rev-vdW-DF2 gives Ti(CH3C(CH2)CH3)I3 adsorbed on a (110)-oriented, aluminum-terminated Al3Ti substrate (remark: some starts fell apart, so it may be short-lived) a length of the longest Ti-I bond within the adsorbed species of 2.96 Å.